Computed values

Crystal & Symmetry & Method & CBM effective mass [m_0] \\
\hline
HfGeO4 & I-4m2 & PBEsol & 0.50 \\